[ωB97X-D3(BJ)] gaseous Mo(O)H2, name: dihydridooxomolybdenum: Hirshfeld charge on the Mo atom = 0.66 e, Hirshfeld charge on the O atom = -0.32 e, Hirshfeld charge on each H atom = -0.17 e, Hirshfeld spin population on the Mo atom = 2.02, Hirshfeld spin population on the O atom = -0.05, Hirshfeld spin population on each H atom = 0.01
[ωB97X-D3(BJ)] gaseous MoCl(CO)3⁺, triplet, cation of: tricarbonylchloromolybdenum: Hirshfeld charge on the Mo atom = 0.65 e, Hirshfeld charge on the Cl atom = -0.07 e, least positive Hirshfeld charge on one carbonyl ligand = 0.12 e, most positive Hirshfeld charge on one carbonyl ligand = 0.19 e, Hirshfeld spin population on the Mo atom = 1.37, Hirshfeld spin population on the Cl atom = 0.20
[ωB97X-D3(BJ)] gaseous Mo(PMe3)2, name: bis(trimethylphosphine)molybdenum: Hirshfeld charge on the Mo atom = -0.33 e, Hirshfeld charge on each trimethylphosphine ligand = 0.17 e, Hirshfeld spin population on the Mo atom = 3.63, Hirshfeld spin population on each trimethylphosphine ligand = 0.18
[ωB97X-D3(BJ)] gaseous MoF2(NH2)⁺, triplet, cation of: amidodifluoromolybdenum: Hirshfeld charge on the Mo atom = 1.12 e, Hirshfeld charge on each F atom = -0.16 e, Hirshfeld charge on the amido ligand = 0.19 e, Hirshfeld spin population on the Mo atom = 1.89, Hirshfeld spin population on each F atom = 0.09, Hirshfeld spin population on the amido ligand = -0.07
[ωB97X-D3(BJ)] gaseous MoCl2I⁺, triplet, cation of: dichloroiodomolybdenum: Hirshfeld charge on the Mo atom = 0.73 e, Hirshfeld charge on each Cl atom = 0.04 e, Hirshfeld charge on the I atom = 0.18 e, Hirshfeld spin population on the Mo atom = 1.79, Hirshfeld spin population on each Cl atom = 0.02, Hirshfeld spin population on the I atom = 0.17
[ωB97X-D3(BJ)] gaseous MoBr3⁺, triplet, cation of: molybdenum tribromide: Hirshfeld charge on the Mo atom = 0.70 e, least positive Hirshfeld charge on one Br atom = 0.07 e, most positive Hirshfeld charge on one Br atom = 0.12 e, Hirshfeld spin population on the Mo atom = 1.83, lowest Hirshfeld spin population on one Br atom = 0.01, highest Hirshfeld spin population on one Br atom = 0.15
[ωB97X-D3(BJ)] gaseous Mo(CO)3(PMe3)⁻, doublet, anion of: tricarbonyl(trimethylphosphine)molybdenum: Hirshfeld charge on the Mo atom = 0.00 e, least positive Hirshfeld charge on one carbonyl ligand = -0.33 e, most positive Hirshfeld charge on one carbonyl ligand = -0.30 e, Hirshfeld charge on the trimethylphosphine ligand = -0.03 e, Hirshfeld spin population on the Mo atom = 0.61, lowest Hirshfeld spin population on one carbonyl ligand = 0.00
[ωB97X-D3(BJ)] gaseous Mo(C4H6)(CO)⁻, doublet, anion of: (butadiene)(carbonyl)molybdenum (remark: a ground state's spin is unsure): Hirshfeld charge on the Mo atom = 0.01 e, Hirshfeld charge on the butadiene ligand = -0.59 e, Hirshfeld charge on the carbonyl ligand = -0.42 e, Hirshfeld spin population on the Mo atom = 0.89, Hirshfeld spin population on the butadiene ligand = 0.07, Hirshfeld spin population on the carbonyl ligand = 0.04
[ωB97X-D3(BJ)] gaseous Mo(CO)(CNMe), name: carbonyl(methyl isocyanide)molybdenum (remark: a ground state's spin is unsure): Hirshfeld charge on the Mo atom = 0.35 e, Hirshfeld charge on the carbonyl ligand = -0.31 e, Hirshfeld charge on the methyl isocyanide ligand = -0.05 e, Hirshfeld spin population on the Mo atom = 1.91, Hirshfeld spin population on the carbonyl ligand = -0.03, Hirshfeld spin population on the methyl isocyanide ligand = 0.12
[ωB97X-D3(BJ)] gaseous MoCpH⁺, quartet, cation of: (cyclopentadienyl)hydridomolybdenum: Hirshfeld charge on the Mo atom = 0.82 e, Hirshfeld charge on the cyclopentadienyl ligand = 0.31 e, Hirshfeld charge on the lone H on the central Mo = -0.14 e, Hirshfeld spin population on the Mo atom = 2.74, Hirshfeld spin population on the cyclopentadienyl ligand = 0.22, Hirshfeld spin population on the lone H on the central Mo = 0.04
[ωB97X-D3(BJ)] gaseous MoCl(CO)4⁺, singlet, cation of: tetracarbonylchloromolybdenum (remark: a ground state's spin is unsure): Hirshfeld charge on the Mo atom = 0.58 e, Hirshfeld charge on the Cl atom = -0.08 e, least positive Hirshfeld charge on one carbonyl ligand = 0.12 e, most positive Hirshfeld charge on one carbonyl ligand = 0.14 e
[ωB97X-D3(BJ)] gaseous MoCl2(CO)3⁻, doublet, anion of: tricarbonyldichloromolybdenum: Hirshfeld charge on the Mo atom = 0.32 e, least positive Hirshfeld charge on one Cl atom = -0.40 e, most positive Hirshfeld charge on one Cl atom = -0.38 e, least positive Hirshfeld charge on one carbonyl ligand = -0.21 e, most positive Hirshfeld charge on one carbonyl ligand = -0.15 e, Hirshfeld spin population on the Mo atom = 0.56
[ωB97X-D3(BJ)] gaseous MoO2H2⁺, doublet, rearranged, cation of: dihydridodioxomolybdenum: Hirshfeld charge on the Mo atom = 1.19 e, least positive Hirshfeld charge on one O atom = -0.25 e, most positive Hirshfeld charge on one O atom = -0.17 e, least positive Hirshfeld charge on one H atom = -0.03 e, most positive Hirshfeld charge on one H atom = 0.26 e, Hirshfeld spin population on the Mo atom = 0.93
[ωB97X-D3(BJ)] gaseous MoCl(CO)3, name: tricarbonylchloromolybdenum: Hirshfeld charge on the Mo atom = 0.45 e, Hirshfeld charge on the Cl atom = -0.26 e, least positive Hirshfeld charge on one carbonyl ligand = -0.10 e, most positive Hirshfeld charge on one carbonyl ligand = -0.05 e, Hirshfeld spin population on the Mo atom = 0.67, Hirshfeld spin population on the Cl atom = 0.04
[ωB97X-D3(BJ)] gaseous MoOClI⁺, doublet, cation of: chloroiodooxomolybdenum: Hirshfeld charge on the Mo atom = 0.92 e, Hirshfeld charge on the O atom = -0.17 e, Hirshfeld charge on the Cl atom = 0.02 e, Hirshfeld charge on the I atom = 0.23 e, Hirshfeld spin population on the Mo atom = 0.93, Hirshfeld spin population on the O atom = -0.03
[ωB97X-D3(BJ)] gaseous Mo(NtBu)(NMe2)⁺, triplet, cation of: (tert-butylimido)(dimethylamido)molybdenum (remark: a ground state's spin is unsure): Hirshfeld charge on the Mo atom = 0.86 e, Hirshfeld charge on the tert-butylimido ligand = 0.04 e, Hirshfeld charge on the dimethylamido ligand = 0.10 e, Hirshfeld spin population on the Mo atom = 2.06, Hirshfeld spin population on the tert-butylimido ligand = -0.12, Hirshfeld spin population on the dimethylamido ligand = 0.06
[ωB97X-D3(BJ)] gaseous MoOCl(OMe)⁻, doublet, anion of: chloro(methoxo)oxomolybdenum: Hirshfeld charge on the Mo atom = 0.27 e, Hirshfeld charge on the lone O on the central Mo = -0.47 e, Hirshfeld charge on the Cl atom = -0.41 e, Hirshfeld charge on the methoxo ligand = -0.39 e, Hirshfeld spin population on the Mo atom = 0.92, Hirshfeld spin population on the lone O on the central Mo = -0.03
[ωB97X-D3(BJ)] gaseous MoCp2F2, name: bis(cyclopentadienyl)difluoromolybdenum: Hirshfeld charge on the Mo atom = 0.60 e, Hirshfeld charge on each cyclopentadienyl ligand = 0.05 e, Hirshfeld charge on each F atom = -0.35 e
[ωB97X-D3(BJ)] gaseous Mo(Me-amd)2⁺, quartet, cation of: bis(N,N'-dimethylacetamidinato)molybdenum: Hirshfeld charge on the Mo atom = 0.74 e, Hirshfeld charge on each N,N'-dimethylacetamidinato ligand = 0.13 e, Hirshfeld spin population on the Mo atom = 2.63, Hirshfeld spin population on each N,N'-dimethylacetamidinato ligand = 0.19
[ωB97X-D3(BJ)] gaseous MoO(acac)2⁻, quartet, anion of: bis(acetylacetonato)oxomolybdenum (remark: a ground state's spin is unsure): Hirshfeld charge on the Mo atom = 0.91 e, Hirshfeld charge on the lone O on the central Mo = -0.39 e, Hirshfeld charge on each acetylacetonato ligand = -0.76 e, Hirshfeld spin population on the Mo atom = 0.92, Hirshfeld spin population on the lone O on the central Mo = 0.00, Hirshfeld spin population on each acetylacetonato ligand = 1.05
[ωB97X-D3(BJ)] gaseous MoO2Cl(NEtMe)⁺, doublet, cation of: chloro(ethylmethylamido)dioxomolybdenum (remark: the ion is at best metastable): Hirshfeld charge on the Mo atom = 0.98 e, least positive Hirshfeld charge on one O atom = -0.25 e, most positive Hirshfeld charge on one O atom = -0.24 e, Hirshfeld charge on the Cl atom = -0.07 e, Hirshfeld charge on the ethylmethylamido ligand = 0.57 e, Hirshfeld spin population on the Mo atom = -0.01
[ωB97X-D3(BJ)] gaseous MoCp(NH2)⁻, doublet, anion of: amido(cyclopentadienyl)molybdenum: Hirshfeld charge on the Mo atom = 0.05 e, Hirshfeld charge on the cyclopentadienyl ligand = -0.70 e, Hirshfeld charge on the amido ligand = -0.35 e, Hirshfeld spin population on the Mo atom = 0.88, Hirshfeld spin population on the cyclopentadienyl ligand = 0.12, Hirshfeld spin population on the amido ligand = -0.01
[ωB97X-D3(BJ)] gaseous MoCl4(NCMe)2⁻, quartet, anion of: bis(acetonitrile)tetrachloromolybdenum: Hirshfeld charge on the Mo atom = 0.41 e, Hirshfeld charge on each Cl atom = -0.43 e, Hirshfeld charge on each acetonitrile ligand = 0.16 e, Hirshfeld spin population on the Mo atom = 2.38, Hirshfeld spin population on each Cl atom = 0.10, Hirshfeld spin population on each acetonitrile ligand = 0.11
[ωB97X-D3(BJ)] gaseous Mo(NtBu)2(OH), name: bis(tert-butylimido)(hydroxo)molybdenum: Hirshfeld charge on the Mo atom = 0.69 e, Hirshfeld charge on each tert-butylimido ligand = -0.23 e, Hirshfeld charge on the hydroxo ligand = -0.23 e, Hirshfeld spin population on the Mo atom = 1.00, Hirshfeld spin population on each tert-butylimido ligand = -0.01, Hirshfeld spin population on the hydroxo ligand = 0.02